Ta(CH3)(NH)Cl2* → Ta(CH3)Cl2* + NH* on the N-terminated ε-TaN(10-11) surface
functional: rev-vdW-DF2
remark: the saddle has no imaginary mode on a rigid slab; the barrier may be far too high, as the path may not begin at the reactant's lowest pose
Ta-N distance in the transition state (breaking bond): 2.87 Å
net Bader charge on the adsorbate in the transition state: -0.82 e
zero-point correction to the forward barrier: -0.03 eV